At the r2SCAN+rVV10 level, ordered Tl3Te1.5S0.5 (C2/m) shows an ε″ (interband, 3 eV) of 19 and an ε″ (interband, 5 eV) of 6.3.
At the r2SCAN meta-GGA level, Ba4Zn3In (I4/mmm) shows an ε″ (interband, 3 eV) of 3.4 and an ε″ (interband, 5 eV) of 3.0.
At the r2SCAN meta-GGA level, La5Cu4AuAl15 (I4mm) shows an ε″ (interband, 0.5 eV) of 39, an ε″ (interband, 0.75 eV) of 45, an ε″ (interband, 1 eV) of 35, an ε″ (interband, 1.25 eV) of 32, an ε″ (interband, 1.5 eV) of 27 and an ε″ (interband, 2 eV) of 25.
At the r2SCAN+rVV10 level, Ba2TaAs3 (Cmcm) shows an ε″ (interband, 3 eV) of 12 and an ε″ (interband, 5 eV) of 8.3.
According to r2SCAN meta-GGA, Sc6SnGe2S3 (C2/m) has an ε″ (interband, 0.5 eV) of 29, an ε″ (interband, 0.75 eV) of 20, an ε″ (interband, 1 eV) of 16, an ε″ (interband, 1.25 eV) of 15, an ε″ (interband, 1.5 eV) of 16 and an ε″ (interband, 2 eV) of 15.
According to r2SCAN meta-GGA, Sc11Ru4 (Fm-3m) has an ε″ (interband, 3 eV) of 18 and an ε″ (interband, 5 eV) of 8.1.
At the r2SCAN meta-GGA level, CrMnFe2 (P4mm) shows an ε″ (interband, 3 eV) of 22 and an ε″ (interband, 5 eV) of 8.2.
At the r2SCAN meta-GGA level, TaNb3In (C2/m) shows an ε″ (interband, 0.5 eV) of 98, an ε″ (interband, 0.75 eV) of 65, an ε″ (interband, 1 eV) of 48, an ε″ (interband, 1.25 eV) of 36, an ε″ (interband, 1.5 eV) of 33 and an ε″ (interband, 2 eV) of 27.